According to HSE06+D3, Bi4MnS7 in P-3m1 has a frequency ω of the mode with the highest IR intensity at the HSE06 level of 132 cm⁻¹, a HSE06 integrated intensity of the strongest infrared band of 5738 km/mol per formula unit, a summed intensity of all IR-active modes per unit volume with the HSE06 hybrid functional of 33.32 km/mol per Å³, a fraction of the total IR intensity in the strongest line (HSE06) of 61 % and a highest Γ-point phonon frequency without LO–TO splitting (HSE06) of 292 cm⁻¹.
At the HSE06 hybrid DFT level, NiHfO3 in R-3, #148 shows a frequency ω of the mode with the highest IR intensity at the HSE06 level of 307 cm⁻¹, a HSE06 integrated intensity of the strongest infrared band of 1508 km/mol per formula unit, a summed intensity of all IR-active modes per unit volume with the HSE06 hybrid functional of 72.42 km/mol per Å³, a fraction of the total IR intensity in the strongest line (HSE06) of 37 % and a highest Γ-point phonon frequency without LO–TO splitting (HSE06) of 681 cm⁻¹.